Computed values

Within r²SCAN+rVV10, a surface Si atom (bonded to 3 O, and to O of the adsorbate; 1.5 Å below the adsorbate-free surface's top heavy atom) beside reacted EtCOOH (turned into C4H9O2 (with CH3 from the slab, on Si)) on SiO2 (amorphous, Si-CH3 coverage 4.1 nm⁻²) (coverage 0.69 × 10¹⁴ cm⁻²) (remark: one small patch, and a learned potential made the glass; other products may be lower) is found to have a smallest bond length d(Si–O) of 1.61 angstrom, a largest bond length d(Si–O) of 1.66 angstrom and a substrate–adsorbate bond distance d(Si–O) of 1.62 angstrom.